Computed values

crystal  symmetry  case  functional  remark  γ_surf [J/m²]
ZrTa5Nb4  P4/mmm  (101) surface, 9.7 Å film  vdW-DF3-opt1  doubtful: it includes the strain energy of another functional's geometry  2.54
(0 0 1)-oriented Ni5Pt2Co2 surface  C2/m  10.8 Å film  HSE06  doubtful: it includes the strain energy of another functional's geometry  1.58